When an I-for-S substitution (IS) (site 4 of 4) in 8H-ZnS (P63mc) (12.5% I doping) is calculated with r2SCANh (remark: doubtful), the net spin moment of the cell is 0.250 μB and the largest spin moment on one atom is 0.055 μB.
When Ag substituting for Zr in ZrGeO4 (C2/c) (1 in 4) is calculated with MS2, the net spin moment of the cell is 1 μB and the largest spin moment on one atom is 0.324 μB.
When Cd substituting for Y in YAlO3 (Pnma) (1 in 8) is calculated with optB88-vdW, the net spin moment of the cell is 0.943 μB and the largest spin moment on one atom is 0.099 μB.
We ran r2SCAN on Lu substituting for Sc in BaSc2Ni9 (R-3m) (25% Lu) (remark: doubtful) and found that its net spin moment of the cell is 4.277 μB.
When a Se-for-I substitution (SeI) in FrICl2 (R-3m) (1 of 8 replaced) is calculated with AM05, the net spin moment of the cell is 0.999 μB and the largest spin moment on one atom is 0.433 μB.
When an Au-for-Fe substitution (AuFe) (next to 8 Fe) in D03 Fe3Al (1 of 24 replaced) is calculated with r2SCAN+rVV10 (remark: doubtful), the net spin moment of the cell is 57.13 μB.
When a neutral vacancy on the I sublattice (VI) (site 1 of 3) in sodium silver iodide (Na4AgI5) (R-3m) (supercell of 30 atoms) is calculated with WC (remark: doubtful: the moment doesn't fit the electron count, so bands are partly filled on this k-mesh), the net spin moment of the cell is 0.875 μB and the largest spin moment on one atom is 0.107 μB.
We ran r2SCAN on a neutral vacancy on the As sublattice (VAs) (site 1 of 6) in gallium aluminum arsenide (GaAl2As3) (Pm) (supercell of 24 atoms) (remark: doubtful) and found that its net spin moment of the cell is 0.258 μB and its largest spin moment on one atom is 0.038 μB.